DFT results

Formula, Symmetry, Method, Remark, Formation energy [eV atom⁻¹], lab value
Zn5Ag, P4/mmm, HSE06 hybrid DFT, doubtful: it includes the strain energy of another functional's geometry, 0.01, -
Pt3Pd3Ag3AlIn2, Cmm2, DFT (PBEsol), -, -0.37, -
MgAgP, P4/nmm, DFT (PBEsol), -, -0.31, -
trigonal hafnium titanium platinum sulfide (HfTiPtS6), "P3m1, trigonal", HSE06 hybrid DFT, doubtful: it includes the strain energy of another functional's geometry, -1.19, -
tetragonal Ti-W-Ru compound Ti4WRu, "P4/mmm, tetragonal", TPSS, -, -0.21, -
monoclinic hafnium tin selenide (HfSn2Se6), "C2/m, monoclinic", r2SCAN+rVV10, doubtful: it includes the strain energy of another functional's geometry, -0.77, -
tetragonal cesium tin fluoride (CsSn2F5), "I4/mmm, tetragonal", r2SCAN meta-GGA, -, -2.53, -
monoclinic MgMn3SeSTe2, "Pm, monoclinic", DFT (PBEsol), not the ground state, -0.29, -
cubic Ba2MgSbO6, "Fm-3m, cubic", DFT (PBEsol), -, -2.32, -
Ca4ZnCdAs4, Cm, DFT (PBEsol), -, -0.97, -
monoclinic Mg2Sn2GeO8, "C2, monoclinic", mBEEF, -, -2.17, -
Ni3In2Ge, P6/mmm, r2SCAN meta-GGA, -, -0.17, -
hexagonal tantalum nickel phosphide (TaNiP), "P-6m2, hexagonal", DFT-LDA, -, -0.83, -
Si3CO8, C2, r2SCAN meta-GGA, -, -2.41, -
orthorhombic WTiSiGe, "Pmm2, orthorhombic", r2SCAN meta-GGA, -, -0.18, -
tetragonal Zr-Cu-Al compound ZrCuAl2, "P4/mmm, tetragonal", AM05, -, -0.43, -
hexagonal lanthanum iridium antimonide (LaIrSb), "P63/mmc, hexagonal", PET-OMat-S (machine-learned potential), -, -0.82, -
Sc2Se2O6ClF, Pm, r2SCAN+D3(BJ), doubtful: it includes the strain energy of another functional's geometry, -2.24, -
Al4NP2As, P-4m2, vdW-DF3-opt1, doubtful: it includes the strain energy of another functional's geometry, -0.67, -
monoclinic Sc2GeTe4, "C2/m, monoclinic", DFT-LDA, doubtful: it includes the strain energy of another functional's geometry, -0.88, -
tetragonal copper hafnium nitride (CuHfN2), "I41/amd, tetragonal", HSE06 hybrid DFT, -, -0.67, -
β-Nb2C, "P-31m, trigonal", DFT (PBEsol), -, -0.56, Nb2C (phase not stated): formation enthalpy -0.65641 eV/atom (298 K)
monoclinic HfNb2Se5Te, "Cm, monoclinic", r2SCAN+rVV10, -, -1.05, -
monoclinic Cd2HgZnTeSe2S, "Pm, monoclinic", HSE06 hybrid DFT, -, -0.62, -
monoclinic Rb2TiF4Cl2, "C2/m, monoclinic", DFT-LDA, -, -2.96, -
WPt2S6, C2/m, HSE06 hybrid DFT, doubtful: it includes the strain energy of another functional's geometry, -0.32, -
monoclinic WTlOI2Br2, "C2/m, monoclinic", rVV10, -, -1.09, -
trigonal lithium calcium oxide (Li2CaO2), "P-3m1, trigonal", r2SCAN meta-GGA, -, -2.50, -
monoclinic In3GaSb2As2, "Cm, monoclinic", SevenNet-l3i5 (machine-learned potential), -, -0.18, -
rhombohedral Hf-Cu-Ni-Zn compound HfCuNi3Zn, "R3m, rhombohedral", PET-OMat-S (machine-learned potential), -, -0.36, -
Ge3Pb5, P-43m, HSE06 hybrid DFT, doubtful: it includes the strain energy of another functional's geometry, 0.28, -
rhombohedral lithium iron zirconium oxide (LiFeZr2O6), "R3, rhombohedral", HSE06 hybrid DFT, -, -2.81, -